Calculated properties

Q: What does r2SCAN-D4//ωB97X-D3(BJ) give for gaseous Mo(SiHCl2)I3 (remark: the singlet is spin-contaminated, so the true gap may be twice this)?
A: The energy of the singlet relative to the triplet is 35.2 kJ/mol.

Task: estimate the ωB97M-V//ωB97X-D3(BJ) result for gaseous Mo(OH)3Cl (remark: the singlet is spin-contaminated, so the true gap may be twice this).
Answer: energy of the singlet relative to the triplet 38.2 kJ/mol